PET-OMAD-S (machine-learned potential) gives triclinic ZnPbSn2P3Sb in P1 (-1% biaxial strain in the (100) plane) (remark: without LO-TO splitting) a maximum zone-center phonon frequency (no LO-TO splitting) of 328 cm^-1. r2SCAN meta-GGA predicts that Sr2AuP in R3m (remark: without LO-TO splitting) has a maximum zone-center phonon frequency (no LO-TO splitting) of 221 cm^-1.